DFT results

We ran HSE on a (110)-oriented LaRhP surface in I4₁md, no. 109 (7.2-Å-thick slab) and found that its calculated VBM–CBM gap is 0.00 eV. Experiment gives bulk LaRhP (I41md) a band gap of 0 eV (a metal, no gap).
We ran HSE on a (100)-oriented Y₂Al₃Si₂ surface in C2/m, no. 12 (9.9-Å-thick slab) and found that its density of states N(E) averaged over approximately EF ± 0.2 eV is 0.465 states/eV per atom.
We ran BEEF-vdW on Ti substituting for Nb (TiNb) (site 1 of 2) in NbRh in P2/m, no. 10 (substituted fraction x = 1/12) and found that its density of states N(E) averaged over approximately EF ± 0.4 eV is 0.872 states/eV per atom.
We ran WC on neutral antisite Bi on the In sublattice (BiIn) in InBi in Cmce, no. 64 (supercell size: 32 atoms) and found that its density of states N(E) averaged over approximately EF ± 0.4 eV is 0.556 states/eV per atom.